Formula, Symmetry, Case, Functional, Remark, Result
HfZrS4, "P2/m, No. 10", -1% (100) biaxial strain, SevenNet-0+D3(BJ) (machine-learned potential), -, strain energy 2.124 meV atom⁻¹; average in-plane stress (tensile positive) -1.589 GPa
CuO, "P4_2/mmc, No. 131", +3% (001) biaxial strain, MACE-MPA-0 (machine-learned potential), -, strain energy 10.72 meV atom⁻¹; average in-plane stress (tensile positive) 5.059 GPa
Hf3TiVN5, Imm2, "+2% uniaxial strain along [010], other dimensions held", PET-MAD-S 1.6 (machine-learned potential), -, strain energy 6.670 meV atom⁻¹; uniaxial stress (tension positive) 9.739 GPa
pyrochlore Cd2Ta2O7, -, +1% uniaxial strain parallel to [110], PBEsol, -, strain energy 0.778 meV atom⁻¹; uniaxial stress (tension positive) 2.217 GPa
Cs2TaNbO6, "Pmm2, No. 25", -2.4% (001) biaxial strain, r2SCAN, -, strain energy 13.06 meV atom⁻¹; average in-plane stress (tensile positive) -4.771 GPa
PdCo, "R-3m, No. 166", -0.75% (0001) biaxial strain, MEAM (force field), not the ground state, strain energy 1.491 meV atom⁻¹; average in-plane stress (tensile positive) -2.469 GPa
C, -, "two-dimensional crystal, uniaxial strain of +2% in the sheet plane, transverse to the shortest primitive vector, no Poisson relaxation", revPBE, "doubtful: the k-mesh, or the interpolation on it, may be too coarse", strain energy 9.227 meV atom⁻¹; uniaxial membrane stress (negative in compression) 6.414 N/m
Hf3Zr2N5, "I4/mmm, No. 139", +2.25% [100]/[001] shear strain, MACE-MPA-0 (machine-learned potential), -, strain energy 1.942 meV atom⁻¹; shearing stress (τ) 2.331 GPa
A15 V3Si, Pm-3n, +0.5% biaxial strain in the (001) plane, PBEsol, -, strain energy 0.086 meV atom⁻¹; average in-plane stress (tensile positive) 0.990 GPa
Ga2TeSe, "Fmmm, No. 69", "(001)-plane biaxial strain: +1%, cell clamped out of plane", PBE, -, strain energy 0.950 meV atom⁻¹; average in-plane stress (tensile positive) 0.704 GPa
famatinite Cu3SbS4, "I-42m, No. 121", "(100)-plane biaxial strain: +3%, cell clamped out of plane", r2SCAN, doubtful, strain energy 16.13 meV atom⁻¹
Cu4Zn4AsP3, "P-43m, No. 215", "(001)-plane biaxial strain: +3%, cell clamped out of plane", PET-OMAD-S (machine-learned potential), -, strain energy 13.05 meV atom⁻¹; average in-plane stress (tensile positive) 2.561 GPa